Simulation summary

Q: What does r2SCAN give for orthorhombic I titanium dioxide?
A: The density is 4.61 g/cm³, the formation energy ΔEcp relative to the most competing phases is 56 meV per atom and the E_coh is 6.73 eV per atom.
As measured, it has a density of 4.17 g/cm³ (brookite, given as relative density). As measured, TiO2 (phase not stated) has a cohesive energy of 435 kcal/mol.

Q: What does GW (G₀W₀@r2SCAN) give for BeAl2SiN4 [I-4, no. 82]?
A: The calculated band gap Eg is 5.54 eV.

Q: What does optB86b-vdW give for TiCu2 [P6/mmm]?
A: The density is 7.42 g/cm³, the formation energy ΔEcp relative to the most competing phases is -1 meV per atom and the density of states at the Fermi level is 0.72 per eV per atom.

Task: estimate the HSE06 result for Ca2AlTaN4 [I-4, no. 82].
Answer: net magnetization 0.00 μB per atom

Q: What does r2SCAN give for the (010) facet of wurtzite-kesterite Ag2ZnSiS4?
A: The γ_surf is 0.28 J/m2.

Task: estimate the r2SCAN+rVV10 result for CaSi2Se2 [P-3m1, no. 164].
Answer: mean atomic volume 24.4 Å^3/atom

Q: What does r2SCAN give for KNa2PO4 [P2_1/c, no. 14]?
A: The εs is 6.8.

Q: What does r2SCAN give for Sc2Ni20ZnB6 [Fm-3m, no. 225]?
A: The density is 8.02 g/cm³, the formation energy ΔEcp relative to the most competing phases is -6 meV per atom, the E_coh is 5.20 eV per atom and the density of states at the Fermi level is 0.40 per eV per atom.

Task: estimate the HSE06 result for PrBiO3 [R3c] (remark: 4f levels left out).
Answer: calculated band gap Eg 4.26 eV

Task: estimate the PBEsol result for Pt2CuAl4 [R-3m, no. 166].
Answer: formation enthalpy -0.77 eV per atom

Q: What does r2SCAN give for LiPdTe2 [R-3m, no. 166]?
A: The width of the hyperbolic energy window is 0.00 eV, the chroma is 5, the CIE L* is 78, the a* (+ red, − green) is -2, the b* color value (+ yellow, − blue) is 5 and the minimum plasma energy over polarizations is 3.65 eV.

Task: estimate the r2SCAN+U result for TiW3O8 [P3m1, no. 156].
Answer: net magnetization 0.00 μB per atom